We ran DFT-r2SCAN on ThFe2Si2 (I4/mmm) (-3.6% uniaxial strain along [100], other dimensions held) (remark: without LO-TO splitting) and found that its top optical phonon is 453 cm-1.

We ran HSE06+D3(BJ) on C4H5N3O5 (P-1) (-3.6% biaxial strain in the (001) plane) and found that its calculated smallest direct gap is 3.886 eV.

When YScAu2Si2 (P3m1) is calculated with DFT-r2SCAN, the volume is 19.0 Å³/atom.

When MgCoIrSn (F-43m) (+3% biaxial strain in the (110) plane) is calculated with WC, the net moment is 0.08 μB/atom.

We ran DFT-r2SCAN on Mg2Si (Pnma) (-1.6% uniaxial strain along [001]) and found that its lattice constant a is 7.012 Å, its lattice constant b is 4.200 Å, its lattice constant c is 7.852 Å, its density is 2.203 g/cm³, its mean distance to the nearest neighbour is 2.655 Å and its shortest distance from Si to its first shell of neighbours is 2.605 Å. In experiments on unstrained Mg2Si (Fm-3m), the density is 1.98 g/cm³ (300 K).

We ran rev-vdW-DF2 on Ru5Pt4 (I4/mmm) (+3% uniaxial strain along [110]) and found that its density of states within about 0.2 eV of the Fermi level is 0.927 states/eV per atom, its energy relative to the unstrained cell is 14.03 meV/atom and its uniaxial stress, positive in tension is 10.34 GPa.

We ran DFT-r2SCAN on NbTa7 (P4/mmm) and found that its volume is 18.1 Å³/atom.

When BaIrPb (P4/nmm) is calculated with DFT-HSE06, the volume is 29.6 Å³/atom.

We ran DFT-PBEsol on MgCdSe2 (P3m1) (on the lattice of MgZnSe2) and found that its calculated smallest direct gap is 1.574 eV.

We ran mBEEF on MgK2SiSe4 (I-42m) and found that its calculated band gap is 1.82 eV.

When Zr2WSi2 (P4/mbm) is calculated with r2SCAN+SOC, the density of states within about 0.2 eV of the Fermi level is 0.272 states/eV per atom.

We ran DFT-r2SCAN on Rb4TaNb3N8 (P-4) (on the lattice of K4TaNb3N8) and found that its hole mass (harmonic mean over directions) is 0.776 m_e and its median energy of the optical transitions is 5.620 eV.